DFT results

The neutral Al vacancy (V_Al) (site 4 of 5) in Al8CoTi3 in P2/m (24-atom supercell) was studied in DFT (PBEsol), where its N(E) within ~0.4 eV of EF equals 0.601 states/eV per atom.

Within r2SCAN meta-GGA, Cd substituting for Bi (Cd_Bi) in BiNb3 in Pm-3n (on 1 of 8 sublattice sites) is found to have a N(E) within ~0.4 eV of EF of 0.884 states/eV per atom.

Within N12-SX, Zn substituting for Al (Zn_Al) (site 4 of 4) in Al9PtMoW in P312 (on 1 of 27 sublattice sites) is found to have a N(E) within ~0.4 eV of EF of 0.334 states/eV per atom.

Within r2SCAN+SOC, Ag substituting for Ir (Ag_Ir) in D019 Ir3W in P63/mmc (on 1 of 18 sublattice sites) is found to have a N(E) within ~0.4 eV of EF of 0.575 states/eV per atom.

Within HSEsol, Cu6Mg6Ca in C2/m is found to have a N(E) within ~0.4 eV of EF of 0.338 states/eV per atom.

ScMg2Ge in P4/mmm was studied in r2SCAN+D3(BJ)-ATM, where its N(E) within ~0.4 eV of EF equals 0.336 states/eV per atom.

Zr5Si3N in P63/mcm was studied in HSE06 hybrid DFT, where its N(E) within ~0.4 eV of EF equals 0.327 states/eV per atom.

Within r2SCAN meta-GGA, neutral Cu on the Ta site (Cu_Ta) in Zn2Cu3Ta in P4/mmm (24-atom supercell) is found to have a N(E) within ~0.4 eV of EF of 0.401 states/eV per atom.

Within HSE06 hybrid DFT, Ta2CoSi2 in C2/m is found to have a N(E) within ~0.4 eV of EF of 0.329 states/eV per atom.

the RuSrGe3(11-20) surface in P63/mmc (slab thickness = 6.1 Å) was studied in r2SCAN meta-GGA, where its N(E) within ~0.4 eV of EF equals 0.364 states/eV per atom.

Hf substituting for Zr (Hf_Zr) in TaZr3Ca4N8 in R-3m (on 1 of 6 sublattice sites) was studied in optB88-vdW, where its N(E) within ~0.4 eV of EF equals 0.132 states/eV per atom.

Si substituting for C (Si_C) in Fe2MnScC in P4/mmm (on 1 of 8 sublattice sites) was studied in HSE06 hybrid DFT, where its N(E) within ~0.4 eV of EF equals 0.320 states/eV per atom, its spin polarization around the Fermi energy equals -30.31 %, its total spin moment per cell equals 36.82 μ_B and its maximum local spin moment equals 3.657 μ_B.

Within r2SCAN meta-GGA, neutral Y on the La site (Y_La) in Y3LaAs4 in Cmmm (32-atom supercell) is found to have a N(E) within ~0.4 eV of EF of 0.081 states/eV per atom.

Mg3Ge2 in P43212 was studied in DFT (PBEsol), where its N(E) within ~0.4 eV of EF equals 0.311 states/eV per atom.

In substituting for Ge (In_Ge) (site 2 of 2) in Sn2Ge4Te7 in R-3m (on 1 of 16 sublattice sites) was studied in r2SCAN meta-GGA, where its N(E) within ~0.4 eV of EF equals 0.396 states/eV per atom.

W2Nb in P21/m was studied in HSE06 hybrid DFT, where its N(E) within ~0.4 eV of EF equals 0.392 states/eV per atom.